Calculated properties

| compound | symmetry | case | method | remark | result |
|---|---|---|---|---|---|
| MgCdZn$_2$O$_4$ | I-4m2 | point defect $\mathrm{Hg_{Cd}}$, substitution level 1/5 | DFT (PBEsol) | - | calculated gap between filled and empty levels 0.000 eV |
| Nb2In5 | - | (100) film, about 10 Å thick, with Al for the outermost In | hybrid DFT (HSE06) | - | calculated band gap 0.00 eV |
| SrRh4P3 | P4/mmm | Se substituting for P (4-fold site), 1 in 12 | r2SCAN+SOC | - | density of states within about 0.4 eV of the Fermi level 0.367 states/eV per atom |
| GaAl4AsSb4 | Imm2 | - | HSEsol | - | calculated band gap 1.23 eV |
| Ta$_3$WS$_6$Se$_2$ | Imm2 | neutral point defect $\mathrm{V_{Se}}$, periodic cell with 24 atoms | DFT-LDA | - | density of states within about 0.4 eV of the Fermi level 0.358 states/eV per atom |
| Pt$_5$Pd$_2$Zn | C2/m | neutral point defect $\mathrm{V_{Pt}}$ (next to 4 Pd, 6 Pt and 2 Zn), supercell size: 32 atoms, reference: pure elements | r2SCAN+SOC | doubtful: it includes the strain energy of another functional's geometry | formation energy 1.40 eV |
| Cd$_4$Se$_3$Te | R3m | - | WC | - | calculated gap between filled and empty levels 0.000 eV |
| Bi$_4$S$_5$Se | C2/m | (0 1 0) face, 4.0-Å-thick slab | DFT-LDA | - | calculated band gap 1.25 eV |
| In$_8$N$_3$As$_5$ | I-4m2 | point defect $\mathrm{Si_{As}}$ (site 1 of 2), substitution level 1/10 | SOGGA | - | density of states within about 0.4 eV of the Fermi level 0.248 states/eV per atom |
| TaRe3S4Te4 | R3m | Sb substituting for Te (next to 3 Re), 1 in 16 | r2SCAN+D3(BJ)-ATM | - | density of states within about 0.4 eV of the Fermi level 0.408 states/eV per atom |
| Pd3Cu | - | (0001) film, about 9 Å thick, with Zn for the outermost Cu | DFT (PBEsol) | - | mean distance to the nearest neighbour 2.668 Å; height between the outermost atoms 6.690 Å; distance from a replaced site to the nearest atom of the rest of the film 2.679 Å |
| Rh$_5$In$_7$ | I4mm | neutral point defect $\mathrm{V_{In}}$ (site 2 of 3), Rh-rich case, periodic cell with 36 atoms | OFR2 | doubtful: it includes the strain energy of another functional's geometry | formation energy 1.84 eV |
| RuAl$_6$Si$_2$ | P31m | neutral point defect $\mathrm{V_{Si}}$, supercell size: 27 atoms, reference: pure elements | hybrid DFT (HSE06) | doubtful: it includes the strain energy of another functional's geometry | formation energy 1.53 eV |
| NbSe2IBr | P-1 | Te substituting for I, 1 in 6 | r2SCAN+D3(BJ) | - | net spin moment of the cell 1 μB; largest spin moment on one atom 0.402 μB |
| Co3PtNi3 | P63/m | (0001) surface, 10.2 Å film | hybrid DFT (HSE06) | - | net magnetic moment 1.32 μB per atom |
| HfZr$_4$TiN$_6$ | P4mm | point defect $\mathrm{Se_{N}}$ (site 6 of 6), substitution level 1/24 | DFT (r2SCAN) | - | density of states within about 0.4 eV of the Fermi level 0.357 states/eV per atom |
| ZrTi$_3$C$_2$S$_2$ | P3m1 | (11-20) face, 8.1-Å-thick slab | DFT (r2SCAN) | - | density of states within about 0.2 eV of the Fermi level 0.471 states/eV per atom |
| BaCo$_2$Ga$_5$ | Immm | - | DFT (r2SCAN) | - | formation energy -0.30 eV per atom |
| PtTeSeS$_3$ | P1 | - | HSEsol | doubtful: it includes the strain energy of another functional's geometry | energy of mixing from PtTeSe4 and PtTeS4 in the C2/m structure -0.644 meV/atom |
| RhCo$_2$Al$_4$ | R-3m | (11-20) face, 10.2-Å-thick slab | hybrid DFT (HSE06) | - | work function 4.72 eV |
| Ta | Im-3m | - | hybrid DFT (HSE06) | - | density of states within about 0.2 eV of the Fermi level 1.059 states/eV per atom; mean Fermi velocity 7.140 10⁵ m/s |
| Ge3AsP2 | C2/m | - | rVV10 | - | volume 23.0 Å³ per atom |
| HgZn$_4$Te$_5$ | Imm2 | (1 0 0) face, 8.7-Å-thick slab | DFT (PBEsol) | - | electron affinity 3.64 eV |
| Ta$_2$Pt$_9$In | P4/mmm | neutral point defect $\mathrm{V_{Pt}}$ (site 2 of 4), periodic cell with 24 atoms | DFT (r2SCAN) | - | mean outward shift of the defect site's first shell of neighbours -0.049 Å; largest shift of a host atom 0.081 Å |
| U2N3 | P-3m1 | (10-11) surface, 8.3 Å film | DFT (PBEsol) | - | density of states within about 0.2 eV of the Fermi level 1.394 states/eV per atom; spin polarisation near the Fermi level 82.00 %; largest spin moment on one atom 1.280 μB |
| Pt$_8$Sb | I4/mmm | (1 1 0) face, 11.9-Å-thick slab | SCAN+rVV10 | - | work function 5.77 eV |
| CaLa$_2$SnO | P4/mmm | - | DFT (PBEsol) | - | density of states within about 0.4 eV of the Fermi level 0.744 states/eV per atom |
| NaBeP | P-6m2 | (11-20) face, 14.6-Å-thick slab | SCAN | - | ionization potential 4.14 eV |
| NiCu$_3$ | I4/mmm | neutral point defect $\mathrm{H_{i}}$, Cu-rich case, periodic cell with 32 atoms | vdW-DF2 | doubtful: it includes the strain energy of another functional's geometry | formation energy 0.85 eV |
| Sb2AsS2 | - | sheet | hybrid DFT (HSE06) | - | electron affinity 3.22 eV |
| La$_5$Pd$_2$Ga | Fmmm | - | rev-vdW-DF2 | doubtful: the average over energy may be far from the value at the Fermi level itself, and can even change the other way | density of states within about 0.4 eV of the Fermi level 1.157 states/eV per atom |
| Zr$_5$TiZn$_6$ | Cmmm | neutral point defect $\mathrm{Ti_{Zn}}$ (next to 1 Ti, 6 Zn and 7 Zr), periodic cell with 36 atoms | r2SCAN+rVV10 | - | density of states within about 0.4 eV of the Fermi level 0.689 states/eV per atom |